Simulation summary

crystal & symmetry & theory & result \\
\hline
orthorhombic NbMoAgAl$_5$ & Pmm2 & MACE-MPA-0 (machine-learned potential) & incompressibility 156 GPa \\
orthorhombic LiAgS & Cmme & DFT (PBEsol) & hole effective mass (harmonic mean over directions) 0.459 m_e; isotropic shear modulus μ (Hill approximation) 12.44 GPa; Young's modulus E in the Hill approximation 34.06 GPa; ν$_H$ 0.369; longitudinal wave velocity of the polycrystalline aggregate 3.686 km/s \\